Computed values

Calculations on V_O near the interface of an amorphous Al2O3 layer on bixbyite In2O3(001) (7.3 Å into the bixbyite In2O3 from interface 1) with TASK (remark: one site in one model; the same calculation in HSE06 missed its lab check) yield an E(+2/+1) − E_V in bixbyite In2O3 of 2.30 eV and an E(+1/0) − E_V in bixbyite In2O3 of 2.22 eV.